When detachment of CH2CHCCH2 from surface-bound Ir(CH2CHCCH2), with both CH2CHCCH2 and Ir staying adsorbed, on Ir(111) is calculated with rev-vdW-DF2, the stretched Ir-C bond length in the TS geometry (bond breaking) is 2.56 Å, the imaginary frequency of the transition state (magnitude, rigid slab) is 129 cm^-1, the net atomic Bader charges summed over the adsorbate in the transition state is -0.35 e and the ΔE_ZPE‡ for the forward reaction is -0.02 eV. When the surface reaction Ir(cyclo[CCHCHCHCH])(CO)2(ads) → Ir(CO)2(ads) + cyclo[CCHCHCHCH](ads) on IrAl(110) with Al/Ir termination is calculated with rev-vdW-DF2, the stretched Ir-C bond length in the TS geometry (bond breaking) is 2.75 Å, the imaginary frequency of the transition state (magnitude, rigid slab) is 190 cm^-1, the net atomic Bader charges summed over the adsorbate in the transition state is -1.37 e and the ΔE_ZPE‡ for the forward reaction is -0.04 eV. When the reaction Ir(cyclo[CCHCHCHCH])(C2H4)2* → Ir(C2H4)2* + cyclo[CCHCHCHCH]* on Si-terminated IrSi(011) (axes b < a < c) is calculated with rev-vdW-DF2, the stretched Ir-C bond length in the TS geometry (bond breaking) is 3.46 Å, the imaginary frequency of the transition state (magnitude, rigid slab) is 22 cm^-1, the net atomic Bader charges summed over the adsorbate in the transition state is -1.80 e and the ΔE_ZPE‡ for the forward reaction is -0.04 eV.